TiPtSi$_2$ (No. 11), +2.25% biaxial strain in the (001) plane, other dimensions held by GGA-PBEsol => mean distance to the nearest neighbour 2.492 Å, shortest distance from Ti to its first shell of neighbours 2.569 Å, longest distance from Ti to its first shell of neighbours 3.027 Å
CdZnBr$_4$, 2D sheet, on the lattice of CdZnCl4 by GGA-PBE => mean distance to the nearest neighbour 2.655 Å, height between the outermost atoms 3.283 Å, mean distance from the Br site to its 3 nearest neighbours 2.694 Å
Ge6Si5C (P3m1), -2.4% biaxial strain in the (11-20) plane, other dimensions held by GGA-PBEsol => mean distance to the nearest neighbour 2.252 Å, shortest distance from C to its first shell of neighbours 1.986 Å, longest distance from C to its first shell of neighbours 2.244 Å
AlNb (P4/mmm), on the lattice of AlMn by GGA-PBE => mean distance to the nearest neighbour 2.615 Å, mean distance from the Nb site to its 12 nearest neighbours 2.660 Å
Ag$_3$In$_4$ (No. 139), +3% biaxial strain in the (001) plane, other dimensions held by LDA => mean distance to the nearest neighbour 2.991 Å, shortest distance from Ag to its first shell of neighbours 2.977 Å, longest distance from Ag to its first shell of neighbours 3.171 Å
GaAlN2 (R-3m), +2% biaxial strain in the (0001) plane, other dimensions held by GGA-PBEsol => mean distance to the nearest neighbour 2.083 Å, shortest distance from N to its first shell of neighbours 2.069 Å, longest distance from N to its first shell of neighbours 2.125 Å
BaIn$_2$Te$_4$, 2D sheet, on the lattice of BaBi2Te4 by r²SCAN => mean distance to the nearest neighbour 3.111 Å, height between the outermost atoms 11.00 Å, mean distance from the In site to its 6 nearest neighbours 3.102 Å
willemite-II silicon nitride, +3% biaxial strain in the (001) plane, other dimensions held by GGA-PBEsol => mean distance to the nearest neighbour 1.779 Å, shortest distance from Si to its first shell of neighbours 1.779 Å, longest distance from Si to its first shell of neighbours 1.785 Å